Calculated properties

r2SCAN+rVV10 gives a Sn(101) contact to antimonene monolayer a W<sub>ad</sub> (unrelaxed) of 0.456 J/m2, an interfacial spacing of 2.84 Å, a contact work function of 4.28 eV and a change in E<sub>vac</sub> after adding the 2D layer of -0.0754 eV.